crystal	symmetry	system	theory	remark	result
CsICl6	No. 148	(0001)-plane biaxial strain: -4.5%	TASK	doubtful	m_h* (harmonic average over directions) 3.134 m₀
molybdenum trisulphide	No. 62	-	rev-vdW-DF2	-	m_h* (harmonic average over directions) 0.949 m₀
TaNbO5	No. 6	-	PBEsol	doubtful	m_h* (harmonic average over directions) 2.149 m₀
Mg4SiGe3P2As6	No. 1	-	PBEsol	-	m_h* (harmonic average over directions) 0.201 m₀
SnSi2O6	No. 21	under biaxial strain of +2.4% in the (001) plane, other dimensions fixed	mBJ	doubtful	m_h* (harmonic average over directions) 3.073 m₀
Cd3HgSeTe3	No. 156	-	MVS	-	m_h* (harmonic average over directions) 0.335 m₀
SrGeF	R-3m	+4.5% shear strain between [1-100] and [11-20]	PBEsol	-	m_h* (harmonic average over directions) 0.860 m₀; energy difference ΔE with respect to the unstrained lattice 4.445 meV/atom; shear stress component 1.595 GPa
Ga2Hf2O7	No. 12	-	r2SCAN+rVV10	-	m_h* (harmonic average over directions) 1.719 m₀
Y3Sc2GaN6	No. 25	-	r2SCAN	-	m_h* (harmonic average over directions) 0.391 m₀
C10H6Cl2N2S2	No. 2	external pressure of 3 GPa	PBEsol+D3(BJ)	-	m_h* (harmonic average over directions) 3.210 m₀
MgPbHg2Te4	I-42m	-	PBEsol	doubtful: the gap is so narrow that the bands may be inverted	m_h* (harmonic average over directions) 0.538 m₀
SeBr3	No. 8	constrained to the TeBr3 lattice	GLLB-SC	doubtful	m_h* (harmonic average over directions) 3.465 m₀
ZrSnPtS6	No. 163	-	SCAN+rVV10	-	m_h* (harmonic average over directions) 1.309 m₀
caesium niobate	No. 160	-	vdW-DF-cx	doubtful	m_h* (harmonic average over directions) 2.094 m₀
PbSrPBr	No. 160	-	r2SCAN	-	m_h* (harmonic average over directions) 0.837 m₀
Al8As7Sb	No. 146	-	r2SCAN	-	m_h* (harmonic average over directions) 0.179 m₀; median photon energy hν for optical transitions 3.914 eV
Ca4HgTe4S	No. 71	-	PBEsol	doubtful: the gap is so narrow that the bands may be inverted	m_h* (harmonic average over directions) 0.327 m₀
1T-platinum(IV) sulfide	-	shear strain of +6.75% between the [11-20] and [0001] directions	r2SCAN	doubtful	m_h* (harmonic average over directions) 0.515 m₀
nitronium nitrate (nitrogen pentoxide)	-	external pressure of 0.5 GPa	r2SCAN+D4	doubtful	m_h* (harmonic average over directions) 3.101 m₀
Pb5SSe2Te2	No. 166	R-3m configuration, 43% heteroatomic pairs	PBEsol	doubtful	m_h* (harmonic average over directions) 0.110 m₀
B8P6SbAs	Amm2	-1.2% uniaxial strain along [001]	PBEsol	-	m_h* (harmonic average over directions) 0.294 m₀; energy difference ΔE with respect to the unstrained lattice 1.594 meV/atom; uniaxial normal stress (compression negative) -3.320 GPa
Sc2VPO8	No. 119	-	AM05	-	m_h* (harmonic average over directions) 4.275 m₀
Ga3AlSe3S	No. 156	-	LDA	-	m_h* (harmonic average over directions) 0.493 m₀
Cs3MoO3H3	R3	+2% uniaxial strain along [1-100]	WC	doubtful	m_h* (harmonic average over directions) 9.181 m₀
SnCdSe2	P3m1	-	PBEsol	-	m_h* (harmonic average over directions) 0.691 m₀
calcium astatide	No. 164	under biaxial strain of +3% in the (0001) plane, other dimensions fixed	PBEsol	-	m_h* (harmonic average over directions) 0.661 m₀
C12H12S4	No. 14	external pressure of 8 GPa	r2SCAN+D3(BJ)	-	m_h* (harmonic average over directions) 0.535 m₀
In2C3N6	No. 12	-	r2SCAN	doubtful	m_h* (harmonic average over directions) 2.555 m₀
NaAg2AlBr6	No. 225	-	PBEsol	doubtful	m_h* (harmonic average over directions) 1.125 m₀
scandium oxybromide	No. 12	constrained to the ScOI lattice	r2SCAN+D3(BJ)	doubtful	m_h* (harmonic average over directions) 1.402 m₀
Cs2CdPbO4	P-1	-	r2SCAN	doubtful	m_h* (harmonic average over directions) 1.775 m₀
SnS2	Fd-3m	at 3 GPa	r2SCAN	-	m_h* (harmonic average over directions) 0.763 m₀